amorphous In-Ga-Zn-O (In:Ga:Zn = 2:1:3), Ga atom (bonded to 4 O; 1.38 Å from the defect) at an O vacancy (charge +2; the missing O was bonded to 2 Ga and 1 Zn; nearest metals Ga at 1.4 Å, Zn at 2.2 Å, Ga at 2.5 Å, Zn at 2.7 Å and Zn at 2.8 Å) / HSE06 on r2SCAN geometries (remark: such values missed their lab check; a learned potential made the glass; includes a lasting rearrangement of the glass) / quadrupole coupling C_Q of ⁷¹Ga 10.3 MHz
nickel monosilicide in Pnma, no. 62, randomly placed Cu atoms on Ni sites, 12% of Ni sites, equivalent to 6.2 per 100 total lattice sites / PBEsol / density of states at the Fermi level 0.30 states/(eV atom)
shorted metal/ferroelectric/metal capacitor with P4mm PbTiO<sub>3</sub> (001) on SrO-ended SrRuO<sub>3</sub>(001) (bottom) and under SrO-ended SrVO<sub>3</sub>(001) (top), 17 cation planes thick, ending in TiO2, cubic perovskite SrRuO3 and cubic perovskite SrVO3 strained to fit the film, abrupt single-domain model, polarized away from the top interface, at the interface that the polarization points away from / r2SCAN+rVV10 (remark: not checked against measurements) / areal density of contacts from the film's Ti to the electrode's O 6.6 per nm² / shortest length of contacts from the film's Ti to the electrode's O 2.23 Å / mean length of contacts from the film's Ti to the electrode's O 2.23 Å / areal density of contacts from the film's O to the electrode's Sr 26.6 per nm² / shortest length of contacts from the film's O to the electrode's Sr 2.59 Å / mean length of contacts from the film's O to the electrode's Sr 2.59 Å
amorphous In-Ga-Zn-O (In:Ga:Zn = 1:3:6), O atom (bonded to 1 Ga and 3 Zn; 3.22 Å from the defect) at an O vacancy (charge +2; the missing O was bonded to 1 Ga and 3 Zn; nearest metals Zn at 1.7 Å, Ga at 2.3 Å, Ga at 2.6 Å, Zn at 2.8 Å and Zn at 2.8 Å) / r²SCAN (remark: not checked against measurements; a learned potential made the glass; includes a lasting rearrangement of the glass; without the cell's charged background, about 0.2 eV higher per unit of positive charge; with the core hole its sign may differ) / initial-state O 1s binding-energy shift (relative to its element's mean in the defect-free film) 0.49 eV / initial-state O 1s binding-energy shift (relative to the same atom without the defect) 0.04 eV
splitting of chemisorbed CH<sub>2</sub>CH into adsorbed CH<sub>2</sub>C and a hydrogen adatom on Al-terminated NiAl(100) / rev-vdW-DF2 (remark: not checked against measurements) / reaction energy (each species adsorbed separately) 0.22 eV
reaction Ir(hfac)(CO)2* → Ir(hfac)(CO)* + CO* on Ir(111) precovered with 6.2 CH3 per nm², 1.61 nm² cell, hfac: hexafluoroacetylacetonate / harmonic transition-state theory on r2SCAN+rVV10//rev-vdW-DF2 (remark: the same calculation in rev-vdW-DF2 missed its lab check on clean surfaces' barriers; may be too fast, as any rise to the separated fragments isn't counted) / log10 of the forward rate constant in s⁻¹ (200 °C) 10.0 / log10 of the forward rate constant in s⁻¹ (300 °C) 10.5 / log10 of the forward rate constant in s⁻¹ (400 °C) 10.9 / log10 of the reaction probability per collision from the gas (300 °C, if the layer doesn't block it) 0.0
initially bare Si0.5Ge0.5(100), with buckled dimers (p(2×2)), after adsorbing 9.8 O per nm², removal of one surface atom as Si(g), 1.23 nm² cell / RPBE//r2SCAN+rVV10 (remark: not checked against measurements; a rebuilt layer, which a real surface needn't reach; an upper bound; one random arrangement of the alloy) / removal energy (at the easiest site found, with any ligands taken from the surface) 4.63 eV
the reaction Si2H6* → 2 SiH3* on Si-terminated MnP-type RhSi(011) (axes b < a < c) precovered with 12.6 Si per nm², 1.58 nm² cell / rev-vdW-DF2 (remark: this method missed its lab check on clean surfaces' barriers; the search may have missed a lower arrangement of the layer) / activation barrier from the adsorbed reactant 0.79 eV / reverse activation barrier from the separately adsorbed products 1.77 eV / energy of the transition state relative to the gas-phase reactant 0.35 eV
hexagonal La2O3 in P-3m1, F on O's site next to Ge on La's site, charge +1, spin 1/2, on the O site with 6 La at a mean 2.73 Å, about Cs symmetry, nucleus: La with 7 O at 2.34 to 2.70 Å, 3.48 Å from the atom with the most spin / HSE06 (remark: this charge is never the stable one; the isotropic part lacks core polarization) / principal ¹³⁹La hyperfine value (smallest in size) 14.8 MHz / principal ¹³⁹La hyperfine value (middle in size) 15.2 MHz / principal ¹³⁹La hyperfine value (largest in size) 16.8 MHz
(10-10)-oriented AlN whose outermost Al atoms each carry one NH<sub>2</sub> and whose outermost N atoms each carry one H, Zr atom (in C9H17N2Zr; bonded to 2 N and 5 C, and to 2 N of the surface) of the adsorbed product of the step N-H* + ZrCp(NMe2)3 → N-Zr(C5H5)(NMe2)2* + HNMe2, areal coverage of 1.08 per square nanometer / PBEsol ΔSCF on r2SCAN+rVV10 geometries (remark: its lab check passed, but had no case like this; its calibration, in a metal, may not carry over; the product may have lower forms; less sure for a transition metal in a compound) / core-level Zr 3d5/2 binding energy (from the vacuum level of the adsorbate-free surface, calibrated to one measured line) 184.06 eV
gallium nitride, Cd–Sn defect pair (Cd<sub>Ga</sub>–Sn<sub>Ga</sub>), charge +1, spin 1/2, about Cs symmetry, nucleus: Ga with 4 N at 1.94 to 1.95 Å, 4.35 Å from the atom with the most spin, mean of 2 alike / HSE06 (remark: the isotropic part lacks core polarization) / principal ⁶⁹Ga hyperfine value (smallest in size) -11.3 MHz / principal ⁶⁹Ga hyperfine value (middle in size) -13.7 MHz / principal ⁶⁹Ga hyperfine value (largest in size) -14.0 MHz
hydroxylated wurtzite ZnO(0001) with 5.6 bridging OH/nm², reaction O-SnMe3* + H2O → O-SnMe2(OH)* + CH4 (co-reactant's ligand exchange; following O-H* + SnMe4 → O-SnMe3* + CH4; the grafted Sn is bonded to one O of the surface), A = 1.08 nm² per surface cell / ωB97M-V//r2SCAN+rVV10 (remark: not checked against measurements; the polar slab has an unscreened field) / adsorption energy before reaction (negative if bound) -1.09 eV / reaction energy (from the separated reactants to the separated products) -0.98 eV / reaction energy (from the separated reactants to the separated products, at the best site found) -1.10 eV / reaction energy (from the separated reactants to the adsorbed products, before desorption) -1.13 eV / desorption energy of the gaseous product 0.15 eV
the reaction 2 Ni(iPr-amd)2(g) + 1/2 Si2Cl6(g) + 15/2 H2(g) → Ni2Si(s) + 4 CH3CH(CH3)NCHCH3(g) + 4 CH3CHCH2(g) + 3 HCl(g) + 4 NH3(g), iPr-amd: N,N'-diisopropylacetamidinate / optB88-vdW//rev-vdW-DF2 (remark: this method missed its lab check, putting depositions too far uphill) / electronic reaction energy 0.62 eV / reaction free energy with each gas at 1 bar (200 °C) -4.30 eV / reaction free energy with each gas at 1 bar (300 °C) -5.41 eV / reaction free energy with each gas at 1 bar (400 °C) -6.49 eV
titanium silicon carbide in P6<sub>3</sub>/mmc, no. 194, O trapped at a vacancy of Ti, minimum-energy V_Ti site, O neighbors: 3 Ti, one Si relocated to give Si_Ti + V_Si / r²SCAN / Bader charge of O -1.22 e / Bader volume of O 12.4 Å³
Si-substituted AlP (F-43m, 3.12% Si occupancy on the Al site, 7.6×10²⁰ cm⁻³), neutral dopants on a regular lattice, r2SCAN cell of the dopant-free crystal, SOC off / HSE06 on r2SCAN geometries (remark: not checked against measurements) / Fermi level above the conduction band edge (undoped host with as many electrons in jellium) 0.369 eV
iridium oxide in P4<sub>2</sub>/mnm, no. 136, rutile-type structure, shear on (010) along [001], other stresses relaxed / r²SCAN (remark: run without spin, though a magnetic state lies lower at the highest stress) / strain energy (at 21% shear strain) 172.9 meV/atom / strain energy (at 24.5% shear strain) 235.2 meV/atom / strain energy (at 28% shear strain) 306.3 meV/atom / strain energy (at 31.5% shear strain) 384.9 meV/atom / strain energy (at 35% shear strain) 471.5 meV/atom / strain energy (at 38.5% shear strain) 564.7 meV/atom